Computed values

HSE06 run on alpha-Al2O3, interstitial iridium, spin-polarized, total moment 1 μB at charge state 0 and 0 μB at charge state -1, not the lowest-energy structure but a metastable one at charge state 0 (remark: one charge is never the lowest (negative U); such values missed their lab check) finished: E_rel (q = 0, from the q = -1 geometry) = 1.76 eV, Huang–Rhys factor for lattice relaxation after the charge-state change -1 → 0, evaluated in charge state 0 = 62, effective mode energy in charge state 0, one-dimensional 0/-1 configuration coordinate = 23 meV, E_rel (q = -1, from the q = 0 geometry) = 1.53 eV, Huang–Rhys factor for lattice relaxation after the charge-state change 0 → -1, evaluated in charge state -1 = 52, effective mode energy in charge state -1, one-dimensional 0/-1 configuration coordinate = 23 meV
RPBE on r2SCAN+rVV10 geometries run on W single atom on a free-standing 1H-MoSe2 monolayer with a single O-for-Se substitution in the top Se layer (remark: the same calculation in r2SCAN+rVV10 missed its lab check; the top is a crossing of two electronic states) finished: saddle-point energy for permeation relative to the free atom = -0.93 eV, saddle-point energy for permeation through the sheet, relative to an adatom on the pristine sheet = 0.04 eV
rev-vdW-DF2 on r2SCAN+rVV10 geometries run on one Zn atom on free-standing pristine graphene (remark: not checked against measurements) finished: permeation barrier across the sheet, referenced to the landing site = 10.36 eV
B2GP-PLYP-D3(BJ)//ωB97X-D3(BJ) run on gas-phase dissociation Mo(NtBu)2(NMe2) → Mo(NtBu)(NMe2) + NtBu (remark: not checked against measurements) finished: bond strength (BDE, 0 K) = 5.28 eV
PBEsol ΔSCF on r2SCAN geometries run on Mo(110)/amorphous SiO2/Mo(110) with an excess of 1.8 O atoms nm⁻², O atom (bonded to 1 Si at 1.64 Å and 2 Mo at 2.15 to 2.16 Å; 1.6 Å into the amorphous SiO2 from the electrode's outer plane) in a stack (remark: atoms' shifts narrowly missed their lab check; one small model of the interface; the stack has a lower, rebuilt form; the oxide's binding energies are probably too high) finished: O 1s CEBE (zero at E_F, scale calibrated to one measured line) = 531.27 eV
r²SCAN run on rock salt GaN with Mg on 25% of the cation sites and Nb on 12.5% of the cation sites, stress-free, one quasi-random Ga30Mg12Nb6N48 cell (remark: not checked against measurements) finished: unit-cell dimension a = 4.290 Å
r2SCAN+rVV10//rev-vdW-DF2 run on decomposition of adsorbed SiBr2I2 to adsorbed SiBrI2 and adsorbed Br on the silicon-terminated (10-11) face of hexagonal MoSi2 (remark: the same calculation in rev-vdW-DF2 missed its lab check; the surface itself rearranges) finished: forward activation barrier from the adsorbed reactant = 0.57 eV, transition-state energy referenced to the vapour-phase reactant = -0.12 eV
transition-state theory on rev-vdW-DF2//r2SCAN+rVV10 run on bare W(110), reaction HfCp(NMe2)3 → Hf(C5H5)(NMe2)2* + NMe2* (HfCp(NMe2)3 = (cyclopentadienyl)tris(dimethylamido)hafnium) at a full inhibitor layer of acetic acid (bound by AcOH → C2H3O2* + ½ H2; 7.4 per nm²), 1.48 nm² cell, gas at 10 Pa (remark: not checked against measurements; from a constrained structure, not a true saddle; the final products' energy is unknown; the inhibitors move aside, over an unknown barrier; with estimated vibrations) finished: log10(net TOF / s⁻¹) at 150 °C, without competing reactions = -95.8, log10(net TOF / s⁻¹) at 250 °C, without competing reactions = -78.9, log10(net TOF / s⁻¹) at 350 °C, without competing reactions = -67.3
r2SCAN-D4/SMD//B3LYP-D4 run on aqueous Si–O hydrolysis (cluster: Si(OH)2F-OSiH3, model for: SiO2, reagent: H2O, assisting species: NH3), 1 M etchant, 3 more waters treated explicitly, associative channel (remark: this method missed its lab check) finished: relative Gibbs energy of the pre-reactive complex (25 °C, separated reactants as zero) = -0.2 kJ mol⁻¹, free energy of TS1 (Si–O formation with H transfer) relative to the isolated reactants at 25 °C = 34.3 kJ mol⁻¹, ΔG(separated reactants → intermediate adduct) at 25 °C = 2.1 kJ mol⁻¹, Gibbs free energy of TS2 (Si–O bond cleavage) relative to the separated reactants at 25 °C = 33.7 kJ mol⁻¹, product-complex free energy at 25 °C, referenced to the free reactants = -2.7 kJ mol⁻¹
ωB97M-V//ωB97X-D3(BJ) run on the gas-phase dissociative ionization e⁻ + Ir(EtCp)(cod) → Ir(cod) + EtCp⁺ + 2 e⁻, cod: 1,5-cyclooctadiene (remark: not checked against measurements; a ground state's spin is unsure) finished: thermodynamic threshold energy at 0 K = 13.04 eV
PBEsol (partly with r2SCAN force constants) + T-matrix and Boltzmann transport run on ZnInGaO4 in R3m, Ti on In's site, ordered model, charge +1, no free-carrier scattering, 1e20 defects/cm³, averaged over directions (remark: the same calculation in r2SCAN missed its lab check on dopants that give free carriers; the change in the bonds probably reaches beyond the atoms calculated; the real, disordered material conducts heat much less well) finished: lattice thermal conductivity κ_L at 300 K in the mass-only approximation for defect scattering = 22.1 W/m-K
B2GP-PLYP-D3(BJ)//ωB97X-D3(BJ) run on SiClBr + F channel of gas-phase SiFClBr dissociation (remark: not checked against measurements) finished: bond strength (BDE, 0 K) = 4.65 eV
r²SCAN run on aluminum arsenide AlAs in F-43m, 30° partial dislocation of Shockley type, Burgers vector 1/6⟨112⟩, line along ⟨110⟩, glide plane (111), core structure: glide set, with its core atoms paired along the line, dipole array with cores 19 Å apart (remark: not checked against measurements) finished: shortest Al-As bond length at the As core = 2.41 Å, max. Al-As bond length, As core = 2.55 Å, d(As-As) at the As core = 2.53 Å
RPBE run on S substituting for Si at the (011) twin boundary in MnP-type NiSi, one solute atom per 0.66 nm² (remark: not checked against measurements) finished: change in ideal work of separation per segregant atom, Rice-Wang thermodynamic model, segregant at its most favourable site on either fracture surface (negative if embrittling) = -1.72 eV
B2GP-PLYP-D3(BJ)//ωB97X-D3(BJ) run on Ni(O2CH)2(g) dissociating to Ni(O2CH)(g) and O2CH(g) (remark: not checked against measurements; a ground state's spin is unsure) finished: bond strength (BDE, 0 K) = 3.91 eV
PBE0-D3(BJ)/SMD//B3LYP-D4 run on wet-etch step in which aqueous HF2⁻ and NH4⁺ together break the Si-O bond of the SiO2 model SiF3-OSi(OH)3, 3 additional explicit water molecules, 1 M preassociated etchant, associative pathway (remark: this method missed its lab check) finished: Gibbs free energy of the fourth transition state (Si-O bond cleavage) relative to the separated reactants at 25 °C = -16.9 kJ mol⁻¹, product-complex free energy at 25 °C, referenced to the free reactants = -22.3 kJ mol⁻¹
HSE06-D3(BJ)//r2SCAN+rVV10 run on Si(100)-2×1 with the dangling bond of every dimer atom saturated by one F, etch step (*Si)2(*SiF)SiF + HCl(g) → (*Si)2SiClF + *SiHF (HCl breaking the Si-Si dimer bond), supercell cross-section 1.18 nm² (remark: its k-points omit Γ, so the gap may be too wide) finished: computed band gap of the thin slab before the reaction step, including surface states = 1.88 eV, HOMO level of the slab before the etch step (E_vac = 0) = -7.12 eV, lowest unoccupied level of the slab relative to the vacuum level before reaction = -5.24 eV, computed HOMO–LUMO gap of the thin slab at the transition state, including surface states = 1.96 eV, computed HOMO–LUMO gap of the thin slab with the reaction products adsorbed, including surface states = 1.93 eV
LAK on r2SCAN geometries run on a-InZnO (In:Zn = 5:1), In atom (bonded to 6 O at 2.03 to 2.46 Å), sample 2, generated by quenching, no defect introduced (remark: such values missed their lab check, which had only other elements; a learned potential made the glass) finished: ¹¹⁵In NQCC (C_Q) = -343 MHz
r2SCAN+rVV10//rev-vdW-DF2 run on PF3* on Ni(111), cell cross-section 0.85 nm^2 (remark: not checked against measurements) finished: adsorption energy per adsorbate averaged over the adlayer, 1.2 per square nanometre, negative if bound = -1.75 eV, adsorption energy per adsorbate averaged over the adlayer, 2.4 per square nanometre, negative if bound = -1.77 eV, adsorption energy per adsorbate averaged over the adlayer, 3.5 per square nanometre, negative if bound = -1.79 eV, adsorption energy per adsorbate averaged over the adlayer, 4.7 per square nanometre, negative if bound = -1.80 eV, adsorption energy per adsorbate averaged over the adlayer, 5.9 per square nanometre, negative if bound = -1.42 eV
ωB97M-V//ωB97X-D3(BJ) run on gas-phase reaction CH3CH2SH + Si(OH)(OSiH3)3 → H2O + Si(OSiH3)3(SCH2CH3), second reactant: a molecular model of a lone silanol; surface modeled: silica (remark: not checked against measurements) finished: activation enthalpy ΔH‡ at 298 K for the singlet pathway from isolated reactants = 136.0 kJ mol⁻¹
HSE06 on r2SCAN geometries run on amorphous In-Ga-Zn-O (In:Ga:Zn = 4:2:3), In atom (bonded to 5 O; 3.79 Å from the defect) at an O vacancy (charge 0; the missing O was bonded to 4 In; nearest metals In at 2.2 Å, In at 2.2 Å, In at 2.4 Å, In at 2.4 Å and In at 3.1 Å) (remark: such values missed their lab check, which had only other elements; a learned potential made the glass) finished: ¹¹⁵In NQCC (C_Q) = -202 MHz
r²SCAN run on Hf0.5Zr0.5O2 (polar orthorhombic Pca2₁) doped with Al on 6.25% of the cation sublattice and charge-balanced by vacancies on 1.56% of O sites, Hf15Zr15Al2O63 SQS supercell, one configuration, matched to the polar phase's (111) plane at +1% biaxial strain, own lowest-energy orientation (remark: not checked against measurements) finished: energy above the polar Pca2_1 film = 0.0 meV per formula unit
ωB97M-V//ωB97X-D3(BJ) run on gaseous WO(OMe)⁻, triplet, anion of: methoxooxotungsten (remark: the singlet is spin-contaminated, so the true gap is probably about twice this; a ground state's spin is unsure) finished: relative electronic energy of the singlet (triplet = 0) = 0.36 eV
B2GP-PLYP-D3(BJ)//ωB97X-D3(BJ) run on reaction AlBr3(CO)(g) + e⁻ → AlBr2(CO)⁻(g, weakly bound fragment complex) + Br(g) (remark: not checked against measurements) finished: thermodynamic threshold energy at 0 K = 2.13 eV